DFT results

## In-Zn-O in the amorphous phase (In:Zn at. ratio 1:2), O atom (neighbours Zn at 1.89 Å (which has 3 O), Zn at 2.07 Å (4 O), In at 2.29 Å (6 O), In at 2.32 Å (5 O); 2.3 Å from the defect) at an O vacancy (charge 0; the missing O was bonded to 5 Zn; nearest metals Zn at 1.7 Å, Zn at 1.8 Å, Zn at 2.0 Å, Zn at 2.1 Å and Zn at 2.5 Å), convolved with a 1 eV broadening function, energies calibrated on the observed peak of ZnO
LAK with a full core hole on r2SCAN geometries results
remark: not checked against measurements; a learned potential made the glass; it may ionize in a larger cell
peak cross-section of the O K-edge absorption (1st of 3 peaks): 1.17 Mb
peak cross-section of the O K-edge absorption (2nd of 3 peaks): 0.54 Mb
peak cross-section of the O K-edge absorption (3rd of 3 peaks): 0.50 Mb

## In-Zn-O in the amorphous phase (In:Zn at. ratio 1:5), O atom (of a hydroxyl; neighbours Zn at 2.04 Å (which has 4 O), Zn at 2.13 Å (4 O), Zn at 2.17 Å (5 O); H at 0.975 Å; 0.97 Å from the defect) at interstitial H (charge +1; as a hydroxyl; nearest metals Zn at 2.4 Å, Zn at 2.4 Å, Zn at 2.5 Å, Zn at 2.8 Å and Zn at 2.8 Å), convolved with a 1 eV broadening function, energies calibrated on the observed peak of ZnO
LAK with a full core hole on r2SCAN geometries results
remark: not checked against measurements; a learned potential made the glass
peak cross-section of the O K-edge absorption (1st of 3 peaks): 1.49 Mb
peak cross-section of the O K-edge absorption (2nd of 3 peaks): 0.90 Mb
peak cross-section of the O K-edge absorption (3rd of 3 peaks): 0.51 Mb

## amorphous 3:1:1 indium-gallium-zinc oxide, O atom (neighbours Zn at 2.05 Å (which has 4 O), Zn at 2.08 Å (4 O), In at 2.10 Å (5 O), In at 2.16 Å (4 O); 2.46 Å from the defect) at an O vacancy (charge +2; the missing O was bonded to 3 In and 1 Zn; nearest metals In at 2.5 Å, In at 2.6 Å, Zn at 2.7 Å, In at 2.9 Å and In at 3.4 Å), convolved with a 1 eV broadening function, energies calibrated on the observed peak of ZnO
r2SCAN with half a core hole results
remark: not checked against measurements; a learned potential made the glass
peak cross-section of the O K-edge absorption (1st of 3 peaks): 1.29 Mb
peak cross-section of the O K-edge absorption (2nd of 3 peaks): 0.96 Mb
peak cross-section of the O K-edge absorption (3rd of 3 peaks): 0.63 Mb

## reduced-density amorphous InGaZnO4 (ρ = 5.53 g cm⁻³), mean spectrum of 8 random O atoms, non-defective cell, melt-quench realization 7, spectrum broadened by 1 eV, photon energies calibrated using the experimental ZnO peak
r2SCAN with half a core hole results
remark: not checked against measurements; a learned potential made the glass
peak cross-section of the O K-edge absorption (the only peak): 0.97 Mb